Calculated properties

DFT (LDA) predicts that tetragonal Nb5Cu3 [P4/mmm, No. 123] has a theoretical band gap of 0.00 eV. PBEsol+SOC gives MoClI3 [P63mc] a theoretical band gap of 0.51 eV. DFT-r2SCAN gives rhombohedral Hg2CdSn2S5 [R3m, No. 160] (using the Pb2CdSn2S5 cell parameters) (remark: doubtful: the gap is so narrow that the bands may be crossed or inverted) a theoretical band gap of 0.13 eV. DFT-HSE06 gives monoclinic RbKOsO2F4 [Cm, No. 8] (at a pressure of 8 GPa) a theoretical band gap of 3.19 eV. GAM gives tetragonal Ir8Ga [I4/mmm, No. 139] a theoretical band gap of 0.00 eV. DFT-HSE06 predicts that rhombohedral ordered Mg0.4Cd0.4Zn0.2Te [R3m, No. 160] has a theoretical band gap of 0.00 eV. DFT-HSE06 predicts that orthorhombic Au4Cu3 [Immm, No. 71] has a theoretical band gap of 0.00 eV. DFT-HSE06 predicts that CdTiSi2O7 [C2] (on the lattice of CdZrSi2O7) has a theoretical band gap of 4.23 eV. DFT-r2SCAN predicts that orthorhombic Y5ScPt3Pd3 [Imm2, No. 44] has a theoretical band gap of 0.00 eV. DFT-HSE06 gives monoclinic BaHfSb2O8 [C2/m, No. 12] (using the BaHfAs2O8 cell parameters) a theoretical band gap of 4.31 eV. DFT-HSE06 predicts that monoclinic Cu2CdSnS2Se2 [C2, No. 5] has a theoretical band gap of 0.96 eV. HISS predicts that tetragonal Ta5W4Co [P4/mmm, No. 123] has a theoretical band gap of 0.00 eV. rVV10 gives AsOF [Cc] (+3% biaxial strain in the (100) plane) a theoretical band gap of 3.85 eV. DFT-r2SCAN predicts that trigonal CsLiZnF6 [P-31c, No. 163] (using the CsLiHgF6 cell parameters) has a theoretical band gap of 0.00 eV. DFT-HSE06 gives monoclinic La2ScAlO6 [C2/m, No. 12] a theoretical band gap of 5.49 eV. DFT (LDA) predicts that rhombohedral GaAl3P3Bi [R3m, No. 160] has a theoretical band gap of 0.19 eV.